## Sc5Ir3 [P6_3/mcm], neutral scandium antisite on the iridium site (Sc_Ir), 32 atoms per supercell
HSEsol results
electronic DOS in a window of about ±0.4 eV centered on the Fermi energy: 0.681 states/eV per atom

## Ba2ScZrO6 [Fm-3m], hafnium at the zirconium position (Hf_Zr), 1 in every 4 substituted
r2SCAN+rVV10 results
electronic DOS in a window of about ±0.4 eV centered on the Fermi energy: 0.710 states/eV per atom